{"compound": "Ba₂AuSnSe₅", "space_group": "Cmc2₁", "method": "r²SCAN+rVV10", "DOS at the Fermi level [per eV per atom]": 0.22}
{"compound": "CaNi₃P₂", "space_group": "C2/m", "method": "DFT (r2SCAN)", "DOS at the Fermi level [per eV per atom]": 0.54}
{"compound": "MgCo₆P₄", "space_group": "P6̄m2", "method": "DFT (r2SCAN)", "DOS at the Fermi level [per eV per atom]": 0.40}
{"compound": "Li₂CdPb", "space_group": "F4̄3m", "method": "DFT (r2SCAN)", "DOS at the Fermi level [per eV per atom]": 0.11}
{"compound": "AuAsTe4", "space_group": "C2/m", "method": "r²SCAN+rVV10", "DOS at the Fermi level [per eV per atom]": 0.46}
{"compound": "Y₂Mg₂Fe", "space_group": "I4/mmm", "method": "DFT (r2SCAN)", "DOS at the Fermi level [per eV per atom]": 0.69}
{"compound": "NiRh₁₄Al", "space_group": "P4/mmm", "method": "DFT (r2SCAN)", "DOS at the Fermi level [per eV per atom]": 1.11}
{"compound": "NiZr6N3", "space_group": "P21/m", "method": "DFT (r2SCAN)", "DOS at the Fermi level [per eV per atom]": 0.48}
{"compound": "Ba₆SrCa₂", "space_group": "Fmmm", "method": "DFT (r2SCAN)", "DOS at the Fermi level [per eV per atom]": 0.79}
{"compound": "Rb₃ThPu₂Se₆", "space_group": "C2/m", "method": "r²SCAN+rVV10", "DOS at the Fermi level [per eV per atom]": 0.74}
{"compound": "Sr₄Ca₃Sn₃N₂", "space_group": "Cmmm", "method": "DFT (r2SCAN)", "DOS at the Fermi level [per eV per atom]": 0.11}
{"compound": "Y₅Bi₄S", "space_group": "I4/m", "method": "r²SCAN+rVV10", "DOS at the Fermi level [per eV per atom]": 0.24}
{"compound": "Sr₂Pd₄CuP₃", "space_group": "P4̄m2", "method": "DFT (r2SCAN)", "DOS at the Fermi level [per eV per atom]": 0.48}
{"compound": "ScV₂O₄", "space_group": "I4₁/amd", "method": "r²SCAN+U", "DOS at the Fermi level [per eV per atom]": 0.14}
{"compound": "Sc₄Ta₂Ga₃N₃", "space_group": "C2/c", "method": "DFT (r2SCAN)", "DOS at the Fermi level [per eV per atom]": 0.23}
{"compound": "Ca₂PtAlO₆", "space_group": "P2₁/c", "method": "DFT (r2SCAN)", "DOS at the Fermi level [per eV per atom]": 0.43}
{"compound": "Rh₂AuZn₃", "space_group": "Cmmm", "method": "DFT (r2SCAN)", "DOS at the Fermi level [per eV per atom]": 0.17}
{"compound": "ZrNb₂Ru", "space_group": "Immm", "method": "DFT (r2SCAN)", "DOS at the Fermi level [per eV per atom]": 0.52}
{"compound": "Ni₄Zn₉", "space_group": "I4̄3m", "method": "DFT (r2SCAN)", "DOS at the Fermi level [per eV per atom]": 0.57}
{"compound": "Sr2AgAuP2", "space_group": "P-6m2", "method": "DFT (r2SCAN)", "DOS at the Fermi level [per eV per atom]": 0.011}
{"compound": "La₆Bi₂AsTe₃", "space_group": "C2/m", "method": "r²SCAN+rVV10", "DOS at the Fermi level [per eV per atom]": 0.42}
{"compound": "Nb2RhPt9", "space_group": "P4/mmm", "method": "DFT (r2SCAN)", "DOS at the Fermi level [per eV per atom]": 0.62}
{"compound": "Ru₅Ir₃", "space_group": "Cmmm", "method": "DFT (r2SCAN)", "DOS at the Fermi level [per eV per atom]": 0.86}
{"compound": "SrSn₂", "space_group": "R3̄m", "method": "DFT (r2SCAN)", "DOS at the Fermi level [per eV per atom]": 0.13}
{"compound": "Zr₂TiNi₂Pd₂As₄", "space_group": "Pm", "method": "DFT (r2SCAN)", "DOS at the Fermi level [per eV per atom]": 0.14}
{"compound": "Sr₃In₄Sn₄", "space_group": "Immm", "method": "DFT (r2SCAN)", "DOS at the Fermi level [per eV per atom]": 0.36}
{"compound": "Ca₅Pd₂Ag₂", "space_group": "Cmce", "method": "DFT (r2SCAN)", "DOS at the Fermi level [per eV per atom]": 0.54}
{"compound": "TbCo₃B₂", "space_group": "P6/mmm", "method": "DFT (r2SCAN)", "DOS at the Fermi level [per eV per atom]": 0.32}
{"compound": "HfZn₃", "space_group": "R3̄m", "method": "DFT (r2SCAN)", "DOS at the Fermi level [per eV per atom]": 0.38}
{"compound": "La₁₀Si₈O₃", "space_group": "P6/mmm", "method": "DFT (r2SCAN)", "DOS at the Fermi level [per eV per atom]": 0.50}
{"compound": "YCo₂Zn₁₀", "space_group": "Fmmm", "method": "DFT (r2SCAN)", "DOS at the Fermi level [per eV per atom]": 0.32}
{"compound": "LaRh₂Sn", "space_group": "R3̄m", "method": "DFT (r2SCAN)", "DOS at the Fermi level [per eV per atom]": 0.48}